Simulation summary

We ran DFT (PBEsol) on a neutral O vacancy (next to 3 Si) in ordered Ge0.5Si0.5O2 in Pmmm, no. 47 (48-atom cell, chemical potentials of the pure elements) and found that its energy of formation is 6.5 eV.

When a neutral Mn-on-Ni antisite in Co2Fe4MnNi in I4/mmm, no. 139 (32-atom cell, chemical potentials of the pure elements) is calculated with r2SCAN meta-GGA, the energy of formation is 0.5 eV.

We ran BEEF-vdW on a neutral Cu-on-In antisite in ScCu9In2 in C2/m (36-atom cell, from the pure elements) (remark: doubtful: it includes the strain energy of another functional's geometry) and found that its energy of formation is 0.0 eV.

When a neutral Ga-on-Ag antisite in AgInGa2 in P4/mmm (32-atom cell, from the pure elements) is calculated with SevenNet-0 (machine-learned potential), the energy of formation is 0.1 eV.

When a neutral Cd vacancy (site 2 of 3) in Mg3Cd4ZnO8 in Pmm2 (32-atom cell, from the pure elements) is calculated with r2SCAN+D3(BJ)-ATM (remark: doubtful: it includes the strain energy of another functional's geometry), the energy of formation is 4.1 eV.

When neutral H at an interstitial site in Cd4HgTe6Zn in Cm, no. 8 (36-atom cell, chemical potentials of the pure elements) is calculated with DFT (PBEsol) (remark: doubtful), the energy of formation is 1.3 eV.

When a neutral Ir-on-Hf antisite (site 1 of 3) in Hf6Ir5Rh in P-1, no. 2 (24-atom cell, chemical potentials of the pure elements) is calculated with MS-B86bl (remark: doubtful: it includes the strain energy of another functional's geometry), the energy of formation is 3.2 eV.

We ran DFT-LDA on a neutral Rh vacancy (site 3 of 3) in Al6PtRh5 in Cmmm, no. 65 (36-atom cell, chemical potentials of the pure elements) (remark: doubtful: it includes the strain energy of another functional's geometry) and found that its energy of formation is 2.0 eV.

We ran DFT (PBEsol) on a neutral Ba vacancy in Ba4C2CuNaO10 in I-42m, no. 121 (36-atom cell, chemical potentials of the pure elements) and found that its energy of formation is 7.7 eV.

When a neutral Mo-on-Ag antisite in AgMo4Pt3 in Cmm2, no. 35 (32-atom cell, chemical potentials of the pure elements) is calculated with HSE06 hybrid DFT (remark: doubtful: it includes the strain energy of another functional's geometry), the energy of formation is -1.5 eV.

We ran HSE06 hybrid DFT on a neutral Sb vacancy (site 3 of 4) in ordered In0.8Al0.2P0.2Sb0.8 in R3m, no. 160 (30-atom cell, chemical potentials of the pure elements) (remark: doubtful: it includes the strain energy of another functional's geometry) and found that its energy of formation is 2.5 eV.

When a neutral S vacancy (site 3 of 6) in Cd2S3Zn in Cm, no. 8 (36-atom cell, chemical potentials of the pure elements) is calculated with r2SCAN meta-GGA, the energy of formation is 3.0 eV.